Q: What does HSE give for InSnBi (F-43m) (on the lattice of AgSnBi)?
A: The calculated electronic band gap is 0.00 eV.

Task: estimate the r²SCAN result for ScAsO4 (P2/c).
Answer: ΔE$_{f}$ -2.39 eV/atom